At the DFT (PBEsol) level, rhombohedral ZrTi3S8 [R-3m] (external pressure of 1.5 GPa) (remark: without LO-TO splitting) shows a maximum zone-center phonon frequency (no LO-TO splitting) of 380 cm-1. According to HSE06 hybrid DFT, tetragonal BiAsO4 [I4_1/a] (remark: without LO-TO splitting) has a maximum zone-center phonon frequency (no LO-TO splitting) of 829 cm-1. At the DFT (PBEsol) level, tetragonal MoCo8 [I4/mmm] shows a bulk modulus B0 of 250 GPa. At the DFT (PBEsol) level, MnZnSe2 [R-3m] (remark: not the ground state; without LO-TO splitting) shows a maximum zone-center phonon frequency (no LO-TO splitting) of 204 cm-1. At the r2SCAN meta-GGA level, tetragonal BaBe2P2 [I4/mmm] shows a harmonic average of the effective mass of holes over crystal directions of 0.223 m_e. At the PET-OMAD-S+D3(BJ) (machine-learned potential) level, tetragonal AgHg2GaTe4 [I-42m] (+2.4% isotropic strain within the (001) plane) shows a V/N of 31.3 Å^3/atom. According to MACE-MPA-0 (machine-learned potential), Ti3Mo [P4/nmm] (remark: doubtful: the cell is unstable against strain in DFT) has a single-crystal elastic constant C44 of 21.60 GPa, a ν_VRH of 0.378, an isotropic aggregate VP of 4.602 km/s, a transverse elastic wave velocity in the polycrystal of 2.037 km/s and a θD^el of 267.1 K. Experimentally, Ti0.75Mo0.25 (alloy, bcc (β), Im-3m) has a Debye temperature of 320 K (calorimetric, low-temperature specific heat). According to DFT-LDA, rhombohedral CdSiCl6 [R-3] (remark: doubtful: it includes the strain energy of another functional's geometry) has a formation energy from the elements of -1.19 eV/atom. At the DFT (PBEsol) level, B4PAsSb2 [Amm2] shows a frequency of the lowest Γ-point optical mode (negative values denote imaginary frequencies) of 95.41 cm-1. At the DFT (PBEsol) level, monoclinic Si3CN4 [Pm] shows a bulk modulus B0 of 145 GPa. According to r2SCAN meta-GGA, Sc2CrN3 [I4/mmm] (remark: not the ground state) has a DOS within ~0.2 eV of EF of 0.060 states/eV per atom, a spin polarization ratio near the Fermi energy of 69.84 % and a max. atomic spin moment ms of 2.590 μ_B. According to DFT-LDA, orthorhombic La3TaO7 [C222_1] (remark: doubtful) has a V/N of 14.6 Å^3/atom.